Calculated properties

| Compound | Space group | System | Functional | Remark | Result |
|---|---|---|---|---|---|
| Y3CdN | No. 123 | - | PET-OMat-S (machine-learned potential) | - | energy of formation -0.79 eV per atom |
| MgSc2O | No. 166 | - | HSE06 hybrid DFT | - | density of states within about 0.4 eV of the Fermi level 0.462 states/eV per atom |
| ScNi4Zn | No. 216 | - | LDA (VWN) | - | density of states within about 0.4 eV of the Fermi level 0.765 states/eV per atom |
| SnZnS2 | - | 2D slab, bilayer, 180° twist, S above a hollow site | TASK | - | density of states within about 0.2 eV of the Fermi level 0.251 states/eV per atom |
| ordered Ba0.5Ca0.5O2 | No. 65 | 1/1 superlattice | r2SCAN meta-GGA | - | calculated band gap 3.08 eV |
| Ag4PtAu | No. 164 | 3/3 superlattice | DFT (PBEsol) | - | energy of formation -0.03 eV per atom |
| Ag5Sn | No. 65 | - | DFT (PBEsol) | - | density of states within about 0.4 eV of the Fermi level 0.292 states/eV per atom |
| LiMgIr4Sn4 | No. 25 | 1/1 superlattice | MACE-MPA-0 (machine-learned potential) | - | elastic Debye temperature 244.2 K |
| Al4Se3STe2 | No. 8 | - | HSE06 hybrid DFT | - | lattice constant a 12.73 Å; lattice constant b 7.258 Å; lattice constant c 7.268 Å; density 3.735 g/cm³; mean distance to the nearest neighbour 2.398 Å; β of the conventional cell 123.2 ° |
| Ga2AlInO4 | No. 166 | 1/1 superlattice | SevenNet-l3i5 (machine-learned potential) | - | elastic constant C44 45.38 GPa; Poisson's ratio (Hill average) 0.115; longitudinal speed of sound in a polycrystal 4.820 km/s; transverse speed of sound in a polycrystal 3.180 km/s; elastic Debye temperature 440.2 K |
| WSTe | - | sheet | r2SCAN meta-GGA | doubtful | electron affinity 3.08 eV |
| chalcopyrite ZnSiSb2 | - | - | DFT-LDA | doubtful: it includes the strain energy of another functional's geometry | energy of formation 0.06 eV per atom |